First-principles data

| Formula | Symmetry | System | Theory | Remark | γ<sub>surf</sub> [J m⁻²] |
|---|---|---|---|---|---|
| Cu<sub>4</sub>MnTe<sub>4</sub> | I-42m, #121 | (001) slab, 5.9 Å slab | BEEF-vdW | doubtful: it includes the strain energy of another functional's geometry | 0.40 |